First-principles data

| crystal | symmetry | system | functional | result |
|---|---|---|---|---|
| Li₂ZrTeO₆ | #146 | - | a calculation of effective masses (r2SCAN on HSE06's structure, without spin-orbit coupling) | hole effective mass in the lightest direction 2.74 m_0; largest principal effective mass of holes 4.26 m_0; vertical energy spacing from the valence band edge to the next band below 0.20 eV; r2SCAN minimum direct CB1–CB2 splitting near the CBM 2.04 eV; smallest separation ΔE_min to the next band for near-edge hole states 0.00 eV |
| NiSi₄ | #164 | compare: mixture | DFT-LDA | LDA equilibrium volume 16.67 Å³ per atom; energy of formation ΔEf (DFT-LDA) -0.133 eV/atom |
| TlCuO | P21/m | - | a calculation of effective masses (r2SCAN on HSE06's structure, without spin-orbit coupling) | hole effective mass in the lightest direction 0.503 m_0; largest principal effective mass of holes 3.939 m_0; vertical energy spacing from the valence band edge to the next band below 0.29 eV |
| YRh₄Si₆ | #187 | - | a learned potential, which relaxed it where DFT didn't | V (MLIP-relaxed) 14.59 Å³ per atom; formation energy ΔEf predicted by a machine-learned interatomic potential (MLIP) for its own relaxed structure -0.728 eV/atom; ΔE_hull from MLFF-only structural relaxation 111 meV per atom |
| In₃Sn₄P₃S₄ | #160 | - | r2SCAN+rVV10 | mass density 4.94 g/cm^3; decomposition energy ΔEd (compound minus competing phases) 73 meV per atom; atomization energy per atom 3.57 eV/atom |
| Ca₆La₆O₃(BO₃)₈ | #189 | - | HISS | calculated bandgap energy Eg from HISS 7.61 eV; calculated excess of the smallest direct bandgap over the fundamental bandgap at the HISS level 0.04 eV |
| Th2Sb2AsS | P4mm | - | DFT (PBEsol) | resistivity of a square wire of width 8 nm at room temperature 27.3 uOhm cm |
| RaNbO₃ | #221 | - | r2SCAN meta-GGA | average volume per atom 14.2 Å³ per atom |
| RbMoAsO₆ | #46 | - | r2SCAN with independent particles and HSE06's gap | ε∞ (IPA) 4.52; constringence 14.4; polarization anisotropy of the absorption onset 0.17 eV; linear absorption coefficient at a wavelength of 589 nm 0.00 per μm |
| Ca₂SiS₄ | #62 | - | DFT (PBEsol) | formation enthalpy -1.58 eV/atom |
| AlNS2Cl6 | Imm2 | - | HSE06+D3 | calculated energy band gap 2.64 eV |
| Ca₂NiTiO₆ | #12 | - | r2SCAN meta-GGA | formation enthalpy -2.64 eV/atom |